DFT results

Q: What does RPBE//rev-vdW-DF2 give for the conversion of adsorbed CH3C and adsorbed oxygen into adsorbed CH2C and adsorbed OH on Ir(100)?
A: The barrier height from the separately adsorbed reactants is 0.98 eV.